| Compound | Symmetry | System | Method | Result |
|---|---|---|---|---|
| Ti3GaC | Cmcm, orthorhombic | nitrogen interstitial (N_i) | r2SCAN | binding energy of one added N atom 1.83 eV; volume that one added N atom takes up 5.7 Å³; change of the cell's net moment with one N atom added 0.00 μB |
| FeGa3 | P4_2/mnm, tetragonal | - | HSE06 | calculated band gap 0.95 eV |
| MgZrO3 | R3c, rhombohedral | carbon interstitial (C_i) | r²SCAN, against HSE06's band edges | defect's donor level, below the conduction-band bottom 2.29 eV; defect's acceptor level, above the valence-band top 4.17 eV; defect's deepest level, from the nearer band edge 3.16 eV |
| TlAgTiTe3 | P21/m | - | r²SCAN+rVV10 | bulk modulus 36 GPa |